DFT results

compound & space group & theory & result \\
\hline
CuFeO2 & R3c & r²SCAN+U & noncollinear (NCL) energy gain ΔE vs. the lowest collinear (CL) state 15.7 meV per magnetic atom; frozen-geometry noncollinear (NCL) energy gain 18.0 meV per magnetic atom; energy lowering from the most stable planar or collinear to a non-coplanar spin structure 0.0 meV per magnetic atom; E(trial's own order) − E(lowest order found, collinear or not) 17.4 meV per magnetic atom; angle between the nearest non-collinear spins 126 degrees; net moment per magnetic atom from an unconstrained noncollinear calculation 0.00 μ_B \\
Fe$_{4}$Mo$_{3}$O$_{14}$ & P4$_{2}$/mnm & r²SCAN+U & noncollinear (NCL) energy gain ΔE vs. the lowest collinear (CL) state 4.6 meV per magnetic atom; frozen-geometry noncollinear (NCL) energy gain 9.3 meV per magnetic atom; energy lowering from the most stable planar or collinear to a non-coplanar spin structure 0.0 meV per magnetic atom; E(trial's own order) − E(lowest order found, collinear or not) 4.6 meV per magnetic atom; angle between the nearest non-collinear spins 109 degrees; net moment per magnetic atom from an unconstrained noncollinear calculation 0.96 μ_B \\
Mn$_{3}$Ni & P6$_{3}$/mmc & r2SCAN & noncollinear (NCL) energy gain ΔE vs. the lowest collinear (CL) state 19.7 meV per magnetic atom; frozen-geometry noncollinear (NCL) energy gain 31.1 meV per magnetic atom; energy lowering from the most stable planar or collinear to a non-coplanar spin structure 0.0 meV per magnetic atom; E(trial's own order) − E(lowest order found, collinear or not) 19.7 meV per magnetic atom; angle between the nearest non-collinear spins 120 degrees; net moment per magnetic atom from an unconstrained noncollinear calculation 0.00 μ_B \\
BaMn$_{3}$S$_{4}$ & P3$_{1}$21 & r2SCAN & noncollinear (NCL) energy gain ΔE vs. the lowest collinear (CL) state 11.5 meV per magnetic atom; frozen-geometry noncollinear (NCL) energy gain 12.5 meV per magnetic atom; energy lowering from the most stable planar or collinear to a non-coplanar spin structure 0.0 meV per magnetic atom; E(trial's own order) − E(lowest order found, collinear or not) 12.4 meV per magnetic atom; angle between the nearest non-collinear spins 115 degrees; net moment per magnetic atom from an unconstrained noncollinear calculation 0.28 μ_B \\
manganous ferrite (MnFe$_{2}$O$_{4}$) & P3m1 & r²SCAN+U+rVV10 & noncollinear (NCL) energy gain ΔE vs. the lowest collinear (CL) state 0.0 meV per magnetic atom; frozen-geometry noncollinear (NCL) energy gain 0.0 meV per magnetic atom; energy lowering from the most stable planar or collinear to a non-coplanar spin structure 0.0 meV per magnetic atom; E(trial's own order) − E(lowest order found, collinear or not) 0.0 meV per magnetic atom; net moment per magnetic atom from an unconstrained noncollinear calculation 0.00 μ_B; magnetization allowing for noncollinear spins 0.00 T \\
Ca$_{2}$Cu$_{3}$Mn$_{3}$Ti$_{2}$Tc$_{6}$O$_{24}$ & R-3 & r²SCAN+U & noncollinear (NCL) energy gain ΔE vs. the lowest collinear (CL) state 8.1 meV per magnetic atom; frozen-geometry noncollinear (NCL) energy gain 12.2 meV per magnetic atom; energy lowering from the most stable planar or collinear to a non-coplanar spin structure 0.0 meV per magnetic atom; E(trial's own order) − E(lowest order found, collinear or not) 12.0 meV per magnetic atom; angle between the nearest non-collinear spins 120 degrees; net moment per magnetic atom from an unconstrained noncollinear calculation 0.75 μ_B \\
Fe3RhO6 & Pna21 & r²SCAN+U & noncollinear (NCL) energy gain ΔE vs. the lowest collinear (CL) state 5.5 meV per magnetic atom; frozen-geometry noncollinear (NCL) energy gain 6.3 meV per magnetic atom; energy lowering from the most stable planar or collinear to a non-coplanar spin structure 0.0 meV per magnetic atom; E(trial's own order) − E(lowest order found, collinear or not) 5.5 meV per magnetic atom; angle between the nearest non-collinear spins 18 degrees; net moment per magnetic atom from an unconstrained noncollinear calculation 0.50 μ_B \\
Fe3MoO6 & Ia-3 & r²SCAN+U & noncollinear (NCL) energy gain ΔE vs. the lowest collinear (CL) state 2.9 meV per magnetic atom; frozen-geometry noncollinear (NCL) energy gain 5.3 meV per magnetic atom; energy lowering from the most stable planar or collinear to a non-coplanar spin structure 1.7 meV per magnetic atom; E(trial's own order) − E(lowest order found, collinear or not) 2.9 meV per magnetic atom; angle between the nearest non-collinear spins 142 degrees; net moment per magnetic atom from an unconstrained noncollinear calculation 0.00 μ_B \\